Simulation summary

Within r²SCAN, the Mössbauer hyperfine parameters of 99Ru in Ti$_{5}$Ru$_{4}$Zn (P4/mmm) is found to have a mean isomer shift against Ru metal of 0.05 mm/s.

Na$_{3}$Ce$_{3}$GeS$_{8}$ (R$\bar{3}$m) was studied in r²SCAN+rVV10, where its nearest neighbours (Ge–S) equals 2.69 Å, its nearest neighbours (Ce–S) equals 2.75 Å and its nearest neighbours (Na–S) equals 2.87 Å.

CuHgPuO$_{5}$ (C2/c) was studied in r²SCAN+U, where its net moment equals 0.12 μB per atom.

LiDyGe (P-62m) was studied in r²SCAN (remark: 4f levels left out), where its calculated band gap equals 0.00 eV.